Computed values

formula & symmetry & system & theory & remark & average Fermi velocity [×10⁵ m/s] \\
\hline
PtTe & No. 166 & r2SCAN-relaxed structure & HSE06 & without dispersion, so weakly bound layers or chains may lie too far apart & 9.75 \\
CaBe2Ge2-type SrPd2Sb2 & - & r2SCAN-relaxed structure & r2SCAN + spin-orbit coupling & - & 6.03 \\
MoB-type WB & - & r2SCAN-relaxed structure & HSE06 & - & 8.44 \\
CaPtGe & No. 62 & r2SCAN-relaxed structure, b < a < c & PBEsol & - & 5.48 \\
MgAl2Si2 & No. 164 & r2SCAN-relaxed structure & HSE06 & - & 4.75 \\
β-MoB & Cmcm & r2SCAN structure, axes c < a < b & HSE06 & - & 7.99 \\
LuRu2Si2 & No. 139 & r2SCAN-relaxed structure & PBEsol & - & 5.65 \\
HfRhSn & No. 189 & r2SCAN-relaxed structure & LAK & - & 5.22 \\
BaNiSn3 & I4mm & r2SCAN structure & r2SCAN + spin-orbit coupling & - & 6.86 \\
Lu5Si3C & P63/mcm & r2SCAN structure & r²SCAN & - & 2.93 \\
SrCd2 & No. 74 & relaxed using the r2SCAN functional, a the shortest axis and c the longest & PBEsol & - & 5.56 \\
Chevrel-phase YMo6S8 & No. 148 & r2SCAN-relaxed structure & LAK & - & 1.94 \\
Au2Be & No. 139 & r2SCAN-relaxed structure & LAK & - & 13.3 \\
hcp Os & - & r2SCAN-relaxed structure & HSE06 & - & 9.61 \\
L12 LaSn3 & No. 221 & r2SCAN-relaxed structure & r2SCAN + spin-orbit coupling & - & 9.46 \\
PbNb3S6 & No. 193 & r2SCAN-relaxed structure & PBEsol & - & 3.57 \\